When Sc6Zn4CdSi (space group Cmmm) is calculated with DFT (r2SCAN), the formation enthalpy is -0.45 eV/atom.
We ran DFT (r2SCAN) on LaCoGe (space group #129) (remark: doubtful: it relaxed to a cell whose proportions differ from the given one's by over 8%) and found that its magnetic moment per atom is 0.47 μ_B/atom.
We ran DFT (r2SCAN) on MoNi3 (space group #59) and found that its B0 is 255 GPa.
We ran vdW-DF-cx on Co2Ga3 (space group #164) (+1% strain applied along the [0001] axis) and found that its density of electronic states g(E) within roughly 0.2 eV on either side of the Fermi level is 0.834 states/eV per atom.
We ran DFT (PBEsol) on Nb2TaVGe2 (space group #71) (in the unit cell of Zr2TaVGe2) and found that its B0 is 133 GPa.
We ran MS2 on PbSrBiSbO6 (space group F-43m) and found that its hole effective mass (harmonic mean over directions) is 0.611 m0.
When Rh5RuAl6 (space group #65) is calculated with MS0, the density of electronic states g(E) within roughly 0.4 eV on either side of the Fermi level is 0.151 states/eV per atom.
When SnGe3S4 (space group Pmmm) (at 1 GPa) is calculated with DFT (LDA), the density of electronic states g(E) within roughly 0.2 eV on either side of the Fermi level is 0.040 states/eV per atom.